Compound & Space group & Theory & Width of hyperbolic range [eV] & Mean interband ε2 from 800 to 2500 nm \\
\hline
AgPdSe4 & P2/m & DFT (r2SCAN) & 0.00 & 23 \\
Tm5In3 & P63/mcm & DFT (r2SCAN) & 0.00 & 31 \\
In3 La3 Pd1 Rh2 & No. 189 & DFT (r2SCAN) & 0.00 & 35 \\
Al2 Mg6 Zn1 & No. 189 & DFT (r2SCAN) & 0.00 & 58 \\
Pd1 Sr2 Zn7 & No. 115 & DFT (r2SCAN) & 0.00 & 42 \\
Cu1 Sb2 & No. 58 & DFT (r2SCAN) & 0.00 & 47 \\
Ag1 Al3 Sr1 & No. 107 & DFT (r2SCAN) & 0.00 & 21 \\
SrRhPtSn2 & P4/nmm & DFT (r2SCAN) & 0.00 & 38 \\
Ga1 In7 Sr2 & No. 115 & DFT (r2SCAN) & 0.26 & 28 \\
As1 Ir1 O1 Y1 & No. 129 & DFT (r2SCAN) & 0.58 & 3.6 \\
Au4 Ir1 Sc5 & No. 123 & DFT (r2SCAN) & 0.00 & 17 \\
Cu1 Ni8 Zr3 & No. 160 & DFT (r2SCAN) & 0.00 & 58 \\
LaScSi3 & Cmcm & DFT (r2SCAN) & 0.00 & 41 \\
La2 Sn9 Sr1 & No. 123 & DFT (r2SCAN) & 0.00 & 56 \\
C2 Hf4 S1 Sb1 & No. 187 & DFT (r2SCAN) & 0.00 & 34 \\
La4Rh2Au & I-42d & DFT (r2SCAN) & 0.00 & 41 \\
Ag5 Ga1 Zn6 & No. 71 & DFT (r2SCAN) & 0.00 & 43 \\
Sc1 Y3 Zn2 & No. 26 & DFT (r2SCAN) & 0.00 & 38 \\
C2 Ni1 Pr1 & No. 38 & DFT (r2SCAN) & 0.36 & 6.7 \\
YZn2In & Pmma & DFT (r2SCAN) & 0.00 & 41 \\
Bi1 In1 Mg6 & No. 123 & DFT (r2SCAN) & 0.00 & 35 \\
Cu2 Pd9 Zr1 & No. 123 & DFT (r2SCAN) & 0.00 & 54 \\
Pt1 Sc2 Zn1 & No. 123 & DFT (r2SCAN) & 0.00 & 23 \\
Co1 Ru1 Y1 & No. 74 & DFT (r2SCAN) & 0.00 & 48 \\
As2 N1 Ni2 Sr2 & No. 12 & DFT (r2SCAN) & 0.00 & 24 \\
In1 Pd2 Sn1 & No. 74 & DFT (r2SCAN) & 0.00 & 39 \\
Al1 Ni8 Y3 & No. 160 & DFT (r2SCAN) & 0.00 & 47 \\
Al3 Ba2 Ir2 & No. 12 & DFT (r2SCAN) & 0.00 & 35 \\
Au6Zn12Ga & R-3 & DFT (r2SCAN) & 0.00 & 58 \\
Ag1 Bi3 In12 & No. 123 & DFT (r2SCAN) & 0.00 & 79 \\
Ti3Nb2Si4 & P21/c & DFT (r2SCAN) & 0.00 & 43 \\
CaLa4Al2 & R-3m & DFT (r2SCAN) & 0.00 & 35 \\